- low-cristobalite SiO₂ (101) facet terminated by single silanols at 4.9/nm², reacted Sn(iPr)(NMe2)3 (turned into C9H27N3Sn (with H2 from the slab, on O)), adsorption density 0.61 nm⁻²: r2SCAN on r2SCAN+rVV10 geometries (remark: other products may be lower) shift of the vacuum level by the adsorbate (relative to the adsorbate-free surface) -1.31 eV